HfCa2Ba4O8 (space group I4/mmm) by GGA-PBEsol (remark: doubtful: the cell and its end members may not have kept one structure) -> energy of mixing from Ba6HfO8 and Ca6HfO8 in the Fm-3m structure 109.9 meV/atom